Computed values

| crystal | symmetry | system | functional | remark | result |
|---|---|---|---|---|---|
| Ca2MnSnSe4 | P2/m | - | r2SCAN+rVV10 | - | maximum site-projected spin moment 4.630 μ_B |
| Ba3SiO5 (tribarium silicate) | I4/mcm, No. 140 | rhenium dopant on a silicon site, 1 in every 4 substituted | r2SCAN | doubtful | maximum site-projected spin moment 0.398 μ_B |
| FrRbMnF6 | F-43m, No. 216 | - | r2SCAN+rVV10 | - | maximum site-projected spin moment 2.575 μ_B |
| Ag2PdCoF6 | P-1 | (110) surface, 12.8 Å film | r2SCAN | - | maximum site-projected spin moment 3.025 μ_B |
| Ba4NiSbO8 | P2/m, No. 10 | - | PBEsol | doubtful: it relaxed to a cell whose proportions differ from the given one's by over 8% | maximum site-projected spin moment 0.721 μ_B |
| LiPVO4F | P-1, No. 2 | molybdenum dopant on a vanadium site (site 1 of 2), 25% Mo doping | PBEsol | doubtful: differences from other cells or methods may come from unequal k-meshes, smearings or other settings | maximum site-projected spin moment 1.750 μ_B |
| LiDySe2 | R-3m, No. 166 | (11-20) face, 4.0 Å thick film | PBEsol+SOC | - | maximum site-projected spin moment 4.659 μ_B |
| Li2CrCl4 | C2/c, No. 15 | - | TASK | not the ground state | maximum site-projected spin moment 3.600 μ_B |
| CoFCl | P21/m, No. 11 | - | LDA | - | maximum site-projected spin moment 2.498 μ_B |
| Ba6Sr2Pd | Fm-3m | neutral N interstitial, 36-atom cell | HSE06 | - | maximum site-projected spin moment 0.077 μ_B |
| NiSiO3 (nickel metasilicate) | C2/c, No. 15 | (001) face, 9.7 Å thick film | PBEsol | - | maximum site-projected spin moment 1.592 μ_B |
| KMoPO5Cl | P4/nmm, No. 129 | (100) face, 9.7 Å thick film | HISS | - | maximum site-projected spin moment 0.510 μ_B |
| Mn2Au3Al | P4mm | (110) surface, 4.8 Å film | optB88-vdW | - | maximum site-projected spin moment 4.228 μ_B |
| V2CrGaO6 | R3 | - | r2SCAN+rVV10 | - | maximum site-projected spin moment 2.428 μ_B |
| Rb2LiTiCl6 | P-3m1, No. 164 | (10-10) face, 18.1 Å thick film | HSE12s | - | maximum site-projected spin moment 0.875 μ_B |
| BaSrLa2CoTe2O12 | R3, No. 146 | - | PBEsol+SOC | - | maximum site-projected spin moment 2.549 μ_B; maximum absolute site-resolved orbital moment m_orb 0.160 μ_B |